{"compound": "Cu2NiSr(10-10) surface", "space_group": "No. 166", "system": "3.6 Å thick film", "method": "HSE06 hybrid DFT", "remark": "doubtful: it includes the strain energy of another functional's geometry", "E_surf [J/m^2]": 1.15}
{"compound": "Al2In2BAs5", "space_group": "No. 160", "system": "neutral indium vacancy (V_In) (site 1 of 2), 40-atom cell, μi = μi(pure element)", "method": "r2SCAN+D3(BJ)-ATM", "remark": "doubtful", "defect formation enthalpy ΔHf [eV]": 2.39}
{"compound": "Al4ScY5(1 1 0) surface", "space_group": "No. 123", "system": "7.5 Å thick film", "method": "BEEF-vdW", "D(E) averaged from about 0.2 eV below to about 0.2 eV above EF [states/eV per atom]": 1.310}
{"compound": "NbK3Se2Te2(1 1 0) surface", "space_group": "No. 42", "system": "8.1 Å thick film", "method": "HSE06 hybrid DFT", "valence band maximum below the vacuum level [eV]": 5.67}
{"compound": "Al2CrHf3C2", "space_group": "No. 156", "system": "neutral aluminum vacancy (V_Al) (12-fold site), 32 atoms per supercell", "method": "r2SCAN+rVV10", "D(E) averaged from about 0.4 eV below to about 0.4 eV above EF [states/eV per atom]": 0.389, "spin polarization around the Fermi energy [%]": -3.67, "net μ_spin per cell [Bohr magnetons]": 6.559, "highest spin moment of any atom [Bohr magnetons]": 2.115}
{"compound": "InCoRhSc", "space_group": "No. 216", "system": "neutral scandium vacancy (V_Sc), 32 atoms per supercell", "method": "r2SCAN meta-GGA", "average outward relaxation of the first-neighbor shell around the defect [Å]": -0.022, "largest displacement magnitude among host-lattice atoms [Å]": 0.049}
{"compound": "SnSb2Te4", "space_group": "R-3m", "system": "Nb substituting for Sn, 1 in 4", "method": "HSE06 hybrid DFT", "theoretical maximum gap around the Fermi energy [eV]": 0.385, "theoretical HOMO-LUMO gap [eV]": 0.385, "net μ_spin per cell [Bohr magnetons]": 3, "highest spin moment of any atom [Bohr magnetons]": 2.163}
{"compound": "HfScN(11-20) surface", "space_group": "No. 156", "system": "8.0 Å thick film", "method": "r2SCAN+SOC", "remark": "doubtful: it includes the strain energy of another functional's geometry", "E_surf [J/m^2]": 1.96}
{"compound": "NbRhNi4", "space_group": "F-43m", "system": "Hf substituting for Nb, 1 in 4", "method": "r2SCAN meta-GGA", "unit cell dimension a [Å]": 6.615, "average distance from the dopant site to its 16 nearest neighbors [Å]": 2.792, "volume change per atom [%]": 0.772}
{"compound": "Cs2K2OsO4", "space_group": "C2/m", "system": "(010) surface, 6.4 Å film", "method": "AM05", "highest spin moment of any atom [Bohr magnetons]": 1.161}
{"compound": "Al2Ga3P4Sb", "space_group": "No. 8", "method": "PET-MAD-S 1.6 (machine-learned potential)", "bulk modulus B0 [GPa]": 72}
{"compound": "Sn4CuAg3La2", "space_group": "No. 115", "system": "neutral tin vacancy (V_Sn) (site 3 of 3), 30 atoms per supercell", "method": "HISS", "D(E) averaged from about 0.4 eV below to about 0.4 eV above EF [states/eV per atom]": 0.323}